Simulation summary

- Ge34As29Se37 glass (at.%): r2SCAN+rVV10 (remark: a learned potential made the glass) mean Born charge of As -0.11 e, mean Born charge of Ge 2.00 e, mean Born charge of Se -1.73 e